C$_4$H$_8$CaO$_{10}$P$_2$ (No. 13)
functional: r2SCAN+rVV10
remark: has imaginary modes
wavenumber of the most imaginary phonon mode: -31 cm-1
max. phonon frequency: 3134 cm-1

iron(II) pyrophosphate (No. 2)
functional: r2SCAN+U
remark: has imaginary modes
wavenumber of the most imaginary phonon mode: -45 cm-1
max. phonon frequency: 1218 cm-1
maximum ω$_{LO}$(Γ): 1209 cm-1

W$_3$Te$_2$Se$_4$ (No. 187)
functional: r2SCAN+rVV10
remark: has imaginary modes
wavenumber of the most imaginary phonon mode: -8 cm-1
max. phonon frequency: 302 cm-1

Cr$_2$PbRb$_2$O$_8$ (No. 166)
functional: r2SCAN
remark: has imaginary modes
wavenumber of the most imaginary phonon mode: -56 cm-1
max. phonon frequency: 1002 cm-1
maximum ω$_{LO}$(Γ): 1002 cm-1

NpK$_3$O$_2$F$_5$ (No. 141)
functional: r2SCAN
remark: has imaginary modes
wavenumber of the most imaginary phonon mode: -47 cm-1
max. phonon frequency: 899 cm-1
maximum ω$_{LO}$(Γ): 890 cm-1

MnBaF$_6$ (No. 166)
functional: r2SCAN+U
remark: has imaginary modes
wavenumber of the most imaginary phonon mode: -37 cm-1
max. phonon frequency: 695 cm-1
maximum ω$_{LO}$(Γ): 686 cm-1

SrScAsO (Pmc21)
functional: r2SCAN
remark: has imaginary modes
wavenumber of the most imaginary phonon mode: -16 cm-1
max. phonon frequency: 611 cm-1
maximum ω$_{LO}$(Γ): 610 cm-1

MnCaBaTe$_3$ (No. 63)
functional: r2SCAN+rVV10
remark: has imaginary modes
wavenumber of the most imaginary phonon mode: -11 cm-1
max. phonon frequency: 225 cm-1
maximum ω$_{LO}$(Γ): 225 cm-1

NbEuBa$_2$O$_6$ (No. 225)
functional: r2SCAN
remark: has imaginary modes
wavenumber of the most imaginary phonon mode: -112 cm-1
max. phonon frequency: 799 cm-1

ZnSnS$_3$O$_{12}$ (No. 161)
functional: r2SCAN
remark: has imaginary modes
wavenumber of the most imaginary phonon mode: -56 cm-1
max. phonon frequency: 1364 cm-1

Ba2CuF7 (C2/c)
functional: r2SCAN
remark: has imaginary modes
wavenumber of the most imaginary phonon mode: -18 cm-1
max. phonon frequency: 678 cm-1
maximum ω$_{LO}$(Γ): 678 cm-1

BFO (No. 160)
functional: r2SCAN+U
remark: has imaginary modes
wavenumber of the most imaginary phonon mode: -120 cm-1
max. phonon frequency: 699 cm-1
maximum ω$_{LO}$(Γ): 630 cm-1

CrCeNa$_2$F$_8$ (No. 2)
functional: r2SCAN+U
remark: has imaginary modes
wavenumber of the most imaginary phonon mode: -18 cm-1
max. phonon frequency: 611 cm-1
maximum ω$_{LO}$(Γ): 611 cm-1

ZrAg$_2$CaF$_8$ (No. 82)
functional: r2SCAN
remark: has imaginary modes
wavenumber of the most imaginary phonon mode: -34 cm-1
max. phonon frequency: 534 cm-1

Bi2CoO6 (P321)
functional: r2SCAN+U
remark: has imaginary modes
wavenumber of the most imaginary phonon mode: -281 cm-1

WBi$_2$YO$_8$ (No. 65)
functional: r2SCAN
remark: has imaginary modes
wavenumber of the most imaginary phonon mode: -331 cm-1